DFT results

compound & space group & system & functional & average volume per atom [Å³/atom] \\
\hline
ordered CuGa$_{0.5}$Al$_{0.5}$O$_2$ & P-3m1, No. 164 & pressure: 8 GPa & PET-OMAD-S (machine-learned potential) & 10.0 \\